Simulation summary

r2SCAN meta-GGA predicts that monoclinic Cu3SnP7 [No. 11] has a CBM effective mass of 0.32 m0. r2SCAN+rVV10 gives InGaSn2S5 [Cmc21] a CBM effective mass of 0.58 m0. r2SCAN+rVV10 predicts that monoclinic Na2CeAcSe4 [No. 10] has a CBM effective mass of 18.00 m0. r2SCAN+rVV10 predicts that monoclinic Ba2LaAg5Se6 [No. 12] has a CBM effective mass of 0.75 m0.